r2SCAN gives triclinic BNdO₃ (remark: 4f levels left out) a theoretical band gap E_g of 5.64 eV.
r2SCAN gives Ca₂Pt₃Sn₅ (Cmc2₁) an E_form of -0.77 eV atom⁻¹.
r2SCAN gives PPtPu (P6₃/mmc) an incompressibility of 126 GPa.
AMSET without the carriers' screening of phonons (r2SCAN's bands fitted to HSE06's, with spin-orbit coupling) gives Tl2MgSnTe4 (I-42m) a polar optical phonon (POP) fraction of intrinsic hole scattering at 600 K of 95 %, a p-type power factor anisotropy at 600 K (AMSET, best-axis peak over worst-axis value at the same doping) of 2.3, a (S²σ)_max for hole doping along the highest-PF axis (AMSET, T = 600 K) of 4.4 μW/(cm K²), an AMSET electrical conductivity at 600 K for a hole concentration of 10¹⁹ cm⁻³ of 24 S/cm and an AMSET carrier mobility at a p-type doping level of 10¹⁹ cm⁻³ and T = 600 K of 15 cm2/V·s.
r2SCAN, with independent particles predicts that CDy₆In₂ (Fm3̄m) has an extinction coefficient κ of the film at a wavelength of 365 nm of 2.01 and a film n at 365 nm of 2.17.
HSE06 predicts that Cu2CdSiSe3S (Pmn21) has a theoretical band gap E_g of 1.82 eV.
PBEsol gives AlCNSi (P3m1) (temperature: 300) a largest principal value of the PBEsol BTE lattice thermal conductivity tensor at 300 K of 322.99 W m-1 K-1, a κ_l,avg (300 K, isotopically pure, BTE, PBEsol) of 295.50 W m-1 K-1, a four-phonon scattering fraction for heat-carrying phonons at 300 K (BTE, PBEsol) of 2.0 %, a Λ_50 (PBEsol phonon BTE, 300 K) of 461.9 nm, a κ_L along a at 300 K (PBEsol, phonon BTE) of 322.99 W m-1 K-1 and a κ_L along b at 300 K (BTE, PBEsol) of 322.99 W m-1 K-1.
r2SCAN+rVV10 predicts that Cd₅STe₄ (P3m1) has a magnetic moment per atom of 0.00 μ_B/atom.
r2SCAN+DMFT at 600 K with a fixed double counting gives Fe₃Si₂V (P3̄m1) a relative change in resistivity for a tenfold reduction in the assumed scattering rate of 46 %.
r2SCAN, for the best-conducting or the mean polarisation predicts that Ca₂NiPd₂ (Immm) has an energy of the first plasmon for the polarisation of highest conductivity or averaged over polarisations of 8.08 eV.
Meep, on r2SCAN gives GaZr4N3 (P63/mmc) an ER of the wire-grid polarizer (WGP) at 365 nm of 17.1 dB and a TM transmittance of the wire-grid polarizer at 365 nm of 61 %.
HSE06+D3 gives HgZnSeS (R3m) a theoretical smallest valence-to-conduction band separation at the same k-point of 1.28 eV, a mass density of 6.66 g/cm³ and a formation energy with respect to competing phases of 67 meV per atom.
PBEsol gives Pt5B2 (C2/c) a mean atomic volume of 13.2 Å3/atom.
Meep, on r2SCAN gives Al₃Mn (I4/mmm) an ER of the wire-grid polarizer (WGP) at 365 nm of 35.4 dB and a TM transmittance of the wire-grid polarizer at 365 nm of 67 %.
derived from AMSET without the carriers' screening of phonons (r2SCAN's bands fitted to HSE06's, with spin-orbit coupling), and from the phonons' Boltzmann equation (r2SCAN+rVV10) predicts that Al₂GeS (I4̄2d) has a peak p-type ZT at 600 K with the lattice thermal conductivity scaled from 300 K of 0.213.
Boltzmann equation in r2SCAN predicts that AsNSr₂Zn (P2₁/m) (temperature: 300) has a directionally averaged lattice thermal conductivity κ_L at 300 K from the r2SCAN phonon BTE of 3.77 W m-1 K-1, a minimum principal component of κ_ph(300 K) from the BTE at the r²SCAN level of 2.57 W m-1 K-1, an anisotropy factor κ_lat(max)/κ_lat(min) at T = 300 K from the BTE with the r2SCAN meta-GGA of 2.03, an average frequency-normalised phonon linewidth at 300 K (Boltzmann transport, r2SCAN) of 1.58 % and a fractional contribution of intermode tunnelling to κ_ph at T = 300 K from the phonon Boltzmann equation in r2SCAN of 3.08 %.
r2SCAN predicts that Mg₂NiSc (I4/mmm) has a mass density of 3.36 g/cm³, a formation energy with respect to competing phases of 48 meV per atom, an E_coh per atom of 3.22 eV atom⁻¹ and a DOS at E_F of 0.61 per eV per atom.
HSE06 predicts that Cd2SiO4 (Pnma) has a mean atomic volume of 13.1 Å3/atom.
Boltzmann equation in PET-MAD, on a structure that the potential relaxed and DFT didn't gives MgSiN2 (Pna21) (temperature: 300) an isotropic average of the lattice thermal conductivity κ_l at 300 K from MLP-based BTE calculations of 50.17 W m-1 K-1, a highest principal lattice thermal conductivity at 300 K from the Peierls–Boltzmann equation with a machine-learned force field of 51.86 W m-1 K-1, a lowest directional lattice thermal conductivity at 300 K from the Boltzmann transport equation with a machine-learning interatomic potential of 47.51 W m-1 K-1, a κ_L anisotropy (max/min) at 300 K from the phonon BTE with an ML potential of 1.09, an average lattice thermal conductivity without isotope scattering at 300 K from the Boltzmann transport equation with a machine-learned interatomic potential of 52.26 W m-1 K-1 and a mean relative phonon linewidth at 300 K (BTE, machine-learning potential) of 0.46 %.
r2SCAN gives Be₄NaPt₅ (P4/mmm) a shear modulus of 72 GPa and a Young modulus of 187 GPa.
r2SCANh gives BaO₁₃Zr₆ (P1̄) a low-frequency dielectric constant of 33.0.
HSE06 gives BiIn₃Te₂ (P3m1) a theoretical smallest valence-to-conduction band separation at the same k-point of 0.07 eV.
r2SCAN predicts that AuSbSr₂ (Fm3̄m) (carriers: electrons, level: amset, length: 16, thickness: 5, oxide: 1, gates: 2, supply: 0.7, off: -8) has an electron mobility along the channel of 344 cm2/V·s and a Fröhlich scattering rate of electrons in the channel of 21.5 per ps.
r2SCAN+rVV10 predicts that Ta4N5 (I4/m) has an E_form of -1.34 eV atom⁻¹.
r2SCAN+rVV10 with the gap of HSE06, with independent particles predicts that Bi₃O₂S₃ (I4/mmm) has an extinction coefficient κ of the film at a wavelength of 248 nm of 2.00 and a film n at 248 nm of 2.93.
HSE06 gives Ca2AlPN4 (P21/m) a magnetic moment per atom of 0.00 μ_B/atom.
r2SCAN gives the (101̄2) surface plane of Pb₃Sc₅ (P6₃/mcm) an E_surf of 1.04 J/m².
r2SCAN gives Hg₅Nd₂ (Ibam) an average interband ε_2 from 800 to 2500 nm of 45.5, a mean absorption cross section per unit volume of a small sphere in water at wavelengths from 700 to 1350 nm of 4.6 μm² per μm³ and a mean absorption cross section per unit volume of a small sphere in water at wavelengths from 400 to 700 nm of 15.4 μm² per μm³.
AMSET without the carriers' screening of phonons (r2SCAN's bands fitted to HSE06's, with spin-orbit coupling) predicts that AlSe (P6₃/mmc) has a p-type carrier mobility at 600 K computed with AMSET of 24 cm2/V·s, an AMSET-calculated p-type power factor maximized over carrier concentration at 600 K of 7.6 μW/(cm K²), a S (AMSET, p = 10¹⁹ cm⁻³, T = 600 K) of 375 μV/K, a p-type zT_max at 600 K for an assumed κ_lat of 0.38, a hole drift mobility along the second-best axis at T = 600 K from AMSET of 7 cm2/V·s and a polar optical phonon scattering rate of holes in the pure crystal at 600 K of 112.4 per ps.
r2SCAN predicts that Ge₃Lu₃Ru₂ (Cmcm) has a mass density of 10.35 g/cm³, a formation energy with respect to competing phases of -4 meV per atom, an E_coh per atom of 5.48 eV atom⁻¹ and a DOS at E_F of 0.33 per eV per atom.
r2SCAN gives tetragonal BFe₃ (I4̄) a mass density of 7.53 g/cm³, a formation energy with respect to competing phases of 37 meV per atom and an E_coh per atom of 5.19 eV atom⁻¹. When it is measured, the density is 7.3 g/cm³ (tetragonal).
HSE06 gives MoN₂Zn (P6₃/mmc) (carriers: electrons) a m_e* (HSE06, lightest direction) of 0.43 m_0, a HSE06 electron effective mass along the heaviest direction of 0.61 m_0, an assured HSE06 electron DOS effective mass of 1.74 m_0, a N_v*K* (electrons, HSE06) of 5.9, an assured HSE06 conduction-band complexity factor of 5.9 and a smallest HSE06-calculated vertical energy difference between the electron band and the next band near the CB edge of 1.04 eV.